DFT results

We ran a mean-field microkinetic model on rev-vdW-DF2 (worse than guessing on published processes) on thermal Rh ALD (precursor: Rh(C2H4)2(acac), reactant: NH3, substrate: Rh(211)) (doses: 10 Pa for 2 s then 100 Pa for 10 s, with 5 s purges, acac: acetylacetonate) (remark: this model missed its lab check; every site acts as a step edge in the model; the model has no sink for the precursor's carbon, so any that stays limits growth; saturation is unsure, as dense layers rebuild the surface; self-limited growth) and found that its net number of Rh atoms deposited per unit area per cycle at 400 °C is 1.8 atoms/nm².